According to r2SCAN+rVV10, the CdZnTe₂(112) (P4̄m2) [zincblende (110)]/InGaSb₂(112) (P4̄m2) [zincblende (110)] interface, fit 2 (remark: not checked against measurements) has a valence band offset (CdZnTe₂ relative to InGaSb₂) of -0.66 eV and a conduction band offset (CdZnTe₂ relative to InGaSb₂) of 0.60 eV. According to r2SCAN+rVV10 with HSE06 band edges, the ZnSe(110) (F4̄3m)/SnO₂(100) (P4₂/mnm) interface has a valence band offset (ZnSe relative to SnO₂) of 2.65 eV and a conduction band offset (ZnSe relative to SnO₂) of 2.14 eV.